First-principles data

HSE06 on r2SCAN geometries run on amorphous gallium zinc oxide with an atomic Ga:Zn ratio of 1:5, O atom (bonded to 1 Ga and 3 Zn at 1.91 to 2.03 Å), defect-free, melt-quenched sample 1 (remark: such values missed their lab check; a learned potential made the glass) finished: ¹⁷O quadrupole coupling constant (C_Q) = -1.91 MHz
rev-vdW-DF2//r2SCAN+rVV10 run on clean germanium-terminated silicon (001) surface, 2×1, reaction Sb (adatom) + Ge (top layer) → Sb (top layer) + Ge (adatom) (an adatom's exchange into the top layer), 2.36 nm² surface cell (remark: not checked against measurements) finished: activation energy = 0.69 eV, barrier for the reverse reaction = 0.79 eV
transition-state theory on HSE06-D3(BJ)//r2SCAN+rVV10 run on clean Si(001)-2×1, reaction AsH2C(CH3)3(g) → AsHC(CH3)3* + H* (dissociative adsorption) at the two atoms of one dimer (bare Si and bare Si), 2.36 nm² cell (remark: r2SCAN+rVV10 missed its lab check on barriers) finished: log10 of the surface reaction rate constant in s⁻¹, starting from the adsorbed state, at 400 °C = 8.6, log10 of the surface reaction rate constant in s⁻¹, starting from the adsorbed state, at 600 °C = 9.6, log10 of the surface reaction rate constant in s⁻¹, starting from the adsorbed state, at 800 °C = 10.3, log10 of the surface reaction rate constant in s⁻¹, starting from the adsorbed state, at 1000 °C = 10.7
r2SCAN with semicore states run on amorphous InGaZnO_x (In/Ga/Zn molar ratio 1/3/2), O atom (bonded to 1 In and 2 Ga at 1.82 to 2.15 Å), defect-free, melt-quenched sample 5 (remark: such values missed their lab check; a learned potential made the glass) finished: ¹⁷O quadrupole coupling constant (C_Q) = 5.55 MHz
ωB97M-V//ωB97X-D3(BJ) run on the gas-phase dissociative ionization e⁻ + AlH(NEtMe2) → AlH + NEtMe2⁺ + 2 e⁻ (remark: not checked against measurements) finished: thermochemical threshold at 0 K = 8.29 eV
HSE run on F_O in amorphous In-Zn oxide (In:Zn = 1:5), site: O, original coordination: 2 Zn (1.98, 2.01 Å) + 2 In (2.16, 2.23 Å), Fermi level: CBM, reference states: ½F2 and ½O2 (remark: a learned potential made the glass; not checked against measurements; one site in one model) finished: formation energy of the defect in the +1 charge state = -1.02 eV
r2SCAN+rVV10 run on halite-type GaN with erbium replacing 4.17% of the host cations, zero pressure, one Ga46Er2N48 SQS finished: mean Bader charge on Ga atoms = 1.75 e, mean Bader charge on Er atoms = 1.98 e, mean Bader charge on N atoms = -1.75 e
ωB97M-V//ωB97X-D3(BJ) run on the gas-phase dissociative electron attachment e⁻ + La(vinyl)Cl2 → La(vinyl)Cl⁻ (rearranged) + Cl (remark: not checked against measurements) finished: thermochemical threshold at 0 K = 4.65 eV
r2SCAN+rVV10 run on HCOOH on monoclinic HfO2(001) after fluorination to 7.6 bridging F per square nanometre, intact molecule, surface coverage 0.95 nm^-2 (remark: not checked against measurements; one of several forms of this termination; the surface is metastable, as it has a lower form) finished: E_slab+ads − E_slab − E_ads,free = -1.58 eV
ωB97M-V//r2SCAN+rVV10 run on Pt(MeCp)Me3 adsorbed on fluorinated monoclinic ZrO2(-111), with 18.0 F per nm², intact molecule, surface coverage 0.75 nm^-2 (remark: not checked against measurements; the surface is metastable, as it has a lower form; a bond of the surface opens) finished: E_slab+ads − E_slab − E_ads,free = -0.80 eV
RPBE//r2SCAN+rVV10 run on fluorinated α-Al2O3(0001), with 15.3 F per nm², reaction Al(C2H5)2* + F* + Zn(C2H5)2(g) → Al(C2H5)3* + ZnF(C2H5)(g) at a top Al atom (originally bonded to 3 O and 3 F), 1.37 nm² cell (remark: not checked against measurements) finished: energy of reaction for ligand uptake = 0.55 eV
r²SCAN run on amorphous InGaZnO_x (In/Ga/Zn molar ratio 1/1/4), Zn atom (bonded to 4 O; 2.59 Å from the defect) at interstitial H (charge -1; as a hydroxyl; nearest metals In at 2.4 Å, Zn at 2.5 Å, In at 2.6 Å, Zn at 2.6 Å and Ga at 3.5 Å) (remark: not checked against measurements; a learned potential made the glass; it may ionize in a larger cell; metals trap two of the electrons, and in HSE06 such forms are almost never as stable as charge +1; without the cell's charged background, about 0.2 eV higher per unit of positive charge; with the core hole its sign may differ) finished: initial-state chemical shift of the Zn 1s binding energy from its mean in the defect-free film = -0.11 eV, Zn 1s binding energy shift without final-state effects, relative to the same atom in the absence of the defect = -0.17 eV
HSE06 on r2SCAN+rVV10 geometries run on wurtzite AlN doped with 16.7% Gd on the cation sites, film orientation (0001), +3% biaxial strain, single quasi-random Al40Gd8N48 supercell, lowest unconstrained path located for switching 48 formula units (remark: not checked against measurements) finished: polarization switching barrier = 50.1 meV per formula unit
LAK ΔSCF on r2SCAN geometries run on underdense amorphous InGaZnO4 of density 5.53 g/cm³, Ga atom (neighbours O at 1.76, 1.88, 1.88 and 1.90 Å; nearest metal Ga at 2.97 Å), defect-free, melt-quenched sample 5 (remark: not checked against measurements; a learned potential made the glass) finished: ΔE_B(Ga 2p) with respect to the pristine-film Ga average = -0.18 eV
r2SCAN-D4//ωB97X-D3(BJ) run on the gas-phase ion-pair formation e⁻ + SnCl2(NH2)2 → SnCl2(NH2)⁺ + NH2⁻ + e⁻ (remark: not checked against measurements) finished: thermochemical threshold at 0 K = 10.37 eV
HSE06 on r2SCAN geometries run on amorphous InGaZnO_x (In/Ga/Zn molar ratio 1/4/1), O atom (bonded to 3 Ga; 2.83 Å from the defect) at an O vacancy holding one H (charge -1; as H on metal; the missing O was bonded to 1 In and 2 Ga; nearest metals Ga at 1.7 Å, In at 1.8 Å, Ga at 2.3 Å, Ga at 3.2 Å and Ga at 3.3 Å) (remark: such values missed their lab check; a learned potential made the glass; metals trap two of the electrons, and in HSE06 such forms are almost never as stable as charge +1) finished: ¹⁷O quadrupole coupling constant (C_Q) = 5.24 MHz
r2SCAN+rVV10 on rescaled PBEsol geometries run on Cu (Fm-3m), step along [1-10] on the (110) surface, unreconstructed, one layer high, from the vicinal (3 3 -1) surface with terraces 5.3 Å wide (remark: such dipoles came out smaller than the few measured ones) finished: step-edge dipole p_step per unit cell along the step (positive if the work function drops) = -0.034 D
PBE0-D3(BJ)//ωB97X-D3(BJ) run on electron-attachment-induced fragmentation of vapor-phase AsO2I into AsOI⁻ and neutral O (remark: not checked against measurements) finished: thermochemical threshold at 0 K = 0.89 eV
RPBE//rev-vdW-DF2 run on loss of one H atom from adsorbed CHOH to the Co/Si-terminated CoSi(100) surface, leaving COH* and H* (remark: not checked against measurements) finished: ΔE_r (each adsorbed species calculated separately) = 0.48 eV
RPBE run on AlNi (#221), Fe_Ni defect (remark: it's magnetic in only some functionals) finished: μ_Fe of the defect atom (local, > 0 if aligned with the cell moment) = 1.09 μ_B
r2SCAN+rVV10 run on a shorted capacitor of tetragonal (P42/nmc) Hf0.5Zr0.5O2 (100) between Ti-ended TiN(111) electrodes, 8 cation planes thick, ordered alloy, clamped to the polar phase's lattice, pseudocubic indices, fourfold axis in the plane along the polar phase's long axis, rock-salt TiN strained to fit the film, abrupt single-domain model (remark: not checked against measurements; the reference film became distorted at an interface) finished: relative energy (same capacitor with a polar film = 0) = 30 meV per formula unit, part of the energy relative to the polar capacitor that comes from the two interfaces and the field = -0.32 J/m²
r2SCAN+rVV10 run on a single W adatom on W(110) with Al in a quarter of its top layer (remark: the added element's arrangement is assumed) finished: nearest-neighbour distance to W at the saddle point for the most facile hop = 2.34 Å, h_TS of the easiest hop (zero at the clean surface's outermost atom) = 1.62 Å, Bader charge in the transition state (TS) of the easiest hop = -0.66 e, size of the adatom's Hirshfeld spin moment at the activated state of the easiest hop = 0.69 μ_B
detailed balance with unit sticking on r2SCAN+rVV10//rev-vdW-DF2 run on SiClI3* on mixed Ru/Si-terminated RuSi(110) (CsCl structure) (remark: the same calculation in rev-vdW-DF2 missed its lab check on binding energies; some starts fell apart, so it may be short-lived) finished: log10 of the thermal desorption rate constant k_des in s⁻¹ at 200 °C = 4.0, log10 of the thermal desorption rate constant k_des in s⁻¹ at 300 °C = 6.3, log10 of the thermal desorption rate constant k_des in s⁻¹ at 400 °C = 7.8
HSE run on BaRh2B2 (I4/mmm), r2SCAN structure finished: ρ₀λ product along a (constant mean free path approximation) = 28.0 ×10⁻¹⁶ Ω m², product of bulk resistivity and electron mean free path for current along c, with constant mean free path = 55.9 ×10⁻¹⁶ Ω m², resistivity scaling figure of merit ρλ (constant-λ approximation, from orientation-averaged σ) = 33.6 ×10⁻¹⁶ Ω m²
ωB97X-D3(BJ) run on the gas-phase addition WO2Cl2 + H2 → WH(O)(OH)Cl2 finished: H···H separation in the product (cleaved bond) = 2.49 Å, MBO of the cleaved H–H bond in the product = 0.00, new W–H bond length in the product = 1.70 Å, Mayer's bond order for the new tungsten-hydrogen bond in the reaction product = 0.93, new H–O bond length in the product = 0.96 Å, Mayer's bond order for the new hydrogen-oxygen bond in the reaction product = 0.94
PBEsol ΔSCF on r2SCAN+rVV10 geometries run on silanol-terminated SiO2 (α-cristobalite, (101) face) with 4.9 single ≡Si–OH sites per nm², O atom (in a molecule with no bond to the surface; bonded to C; accepting 2 H bonds from O) of intact adsorbed benzaldehyde, θ = 0.61 nm⁻² (remark: not checked against measurements) finished: core-level O 1s binding-energy shift (relative to O bonded to C in gaseous benzaldehyde) = 0.53 eV
ωB97M-V/SMD//B3LYP-D4 with 12 explicit outer waters and a learned potential's vibrations run on aqueous conversion of [NbO(NO3)(OH)2(H2O)2] (octahedral, singlet, ligand bound by 1 O) to [NbO(NO3)(OH)2(H2O)2] (pentagonal bipyramidal, singlet, ligand bound by 2 O), ligand, in any protonation state: nitrate (remark: not checked against measurements; unsure by about 10 kJ/mol) finished: standard Gibbs free energy change at 25 °C = 7.0 kJ mol⁻¹
ωB97M-V/SMD//B3LYP-D4 with no outer waters run on conversion of singlet octahedral [MgCl(OH)(H2O)4] to singlet trigonal bipyramidal [MgCl(OH)(H2O)3] in aqueous solution, liquid water as the balancing species (remark: not checked against measurements) finished: standard Gibbs free energy change at 25 °C = 4.3 kJ mol⁻¹
LAK on r2SCAN geometries run on amorphous InGaZnO_x (In/Ga/Zn molar ratio 5/1/3), O atom (bonded to 4 In; 3.91 Å from the defect) at an O vacancy holding two H (charge 0; as two H on metals; the missing O was bonded to 3 In and 1 Ga; nearest metals Ga at 1.9 Å, In at 2.3 Å, In at 2.3 Å, In at 2.4 Å and In at 3.5 Å) (remark: such values missed their lab check; a learned potential made the glass) finished: ¹⁷O quadrupole coupling constant (C_Q) = 2.39 MHz
CCSD(T)//PBE0-D3(BJ) run on gas-phase reaction SiH2I2 → SiH2I + I finished: DH_298 (bond dissociation enthalpy) = 296.9 kJ mol⁻¹
r2SCAN+rVV10 run on 0.25 ML O(fcc)/Ir(111)-(2×2), surface Ir atom (bonded to 9 Ir, and to Al of the adsorbate; 1.2 Å below the adsorbate-free surface's top heavy atom) beside reacted AlMeCl2 (split into AlCl2 (on Ir and O) and CH3 (on O)), θ = 0.98 nm⁻² (remark: other products may be lower) finished: Ir-Ir bond length (min) = 2.64 Å, upper end of the Ir–Ir bond-length range = 2.78 Å, length of the Ir-Al bond to the adsorbed species = 2.46 Å
r2SCAN+rVV10//rev-vdW-DF2 run on solid phase of BeCl2, chain structure, space group Ibam, 2 formula units per primitive cell (remark: the same calculation in rev-vdW-DF2 missed its lab check on differences between like compounds; melting and decomposition are ignored) finished: log10(p_vap/Pa) at 25 °C = -9.3, log10(p_vap/Pa) at 250 °C = 0.7, log10(p_vap/Pa) at 300 °C = 1.9, log10(p_vap/Pa) at 350 °C = 2.9, sublimation temperature T_sub at a vapour pressure of 1 mmHg = 584 K